Calculated properties

1. fourfold N beside Nb and Si in HfO2 at Δμ(O) = −3.35 eV: HSE (remark: Fermi level 2 eV below the conduction edge) E^f 1.95 eV